Simulation summary

With r2SCAN+SOC, we obtain for rhombohedral MgSc2Au4Al in R-3m, #166 a density of states within about 0.4 eV of the Fermi energy of 0.424 states/eV per atom.
Calculations on tetragonal Y2Ir4CuP3 in P-4m2, #115 with HSE12s yield a density of states within about 0.4 eV of the Fermi energy of 0.223 states/eV per atom.
With r2SCAN, we obtain for Va_Pt⁰ in monoclinic LaPtGe2 in P21/m, #11 (calculated in a cell of 32 atoms) a density of states within about 0.4 eV of the Fermi energy of 0.394 states/eV per atom.
With rSCAN, we obtain for As_N (site 2 of 2) in β-tantalum heminitride (1-in-9 replacement) a density of states within about 0.4 eV of the Fermi energy of 0.377 states/eV per atom.
With r2SCAN, we obtain for Pb_Mo in tetragonal Ta3Mo2 in I4/mmm, #139 (1-in-10 replacement) a density of states within about 0.4 eV of the Fermi energy of 0.685 states/eV per atom.
With r2SCAN, we obtain for tetragonal Au6Cu in I4/mmm, #139 (remark: doubtful: the cells may differ in a second way, such as a distortion that only some of them made, so their differences needn't come from the stated change) a density of states within about 0.4 eV of the Fermi energy of 0.282 states/eV per atom.
With PBEsol, we obtain for Mn substituting for Mo in MoPt3 in P4/mmm (1 in 9) a density of states within about 0.4 eV of the Fermi energy of 0.824 states/eV per atom, a near-EF spin polarization of 2.57 %, a net spin magnetization integrated over the cell of 2.951 Bohr magnetons and a highest spin moment of any atom of 3.129 Bohr magnetons.
Calculations on Si_C in trigonal Nb2CSSe in P3m1, #156 (1-in-7 replacement) with HSE06+D3(BJ) yield a density of states within about 0.4 eV of the Fermi energy of 0.224 states/eV per atom.
Calculations on D011 nickel trialuminide with MVS yield a density of states within about 0.4 eV of the Fermi energy of 0.252 states/eV per atom.
With r2SCAN+D3(BJ)-ATM+SOC, we obtain for Si substituting for Ge in Hf4GeC2Bi in P-6m2 (1 in 4) a density of states within about 0.4 eV of the Fermi energy of 0.409 states/eV per atom.
Calculations on Al_Pd in tetragonal PdNiGe in P4/nmm, #129 (1-in-8 replacement) with HSE06 yield a density of states within about 0.4 eV of the Fermi energy of 0.273 states/eV per atom.
With TM, we obtain for monoclinic CaAgGa4 in C2/m, #12 a density of states within about 0.4 eV of the Fermi energy of 0.348 states/eV per atom.
With HISS, we obtain for rhombohedral Rh3Al4 in R-3m, #166 a density of states within about 0.4 eV of the Fermi energy of 0.345 states/eV per atom.
With HISS, we obtain for Va_Mg⁰ in tetragonal MgV2Ga4 in I4/mmm, #139 (calculated in a cell of 28 atoms) a density of states within about 0.4 eV of the Fermi energy of 0.345 states/eV per atom.
With HSE06, we obtain for the (11-20) surface of SrPdSb in P63/mmc (11.2 Å film) a density of states within about 0.4 eV of the Fermi energy of 0.643 states/eV per atom.
With r2SCAN, we obtain for C_i⁰ in tetragonal Ti5Si3 (pentatitanium trisilicide) in I4/mcm, #140 (calculated in a cell of 32 atoms) a density of states within about 0.4 eV of the Fermi energy of 0.896 states/eV per atom.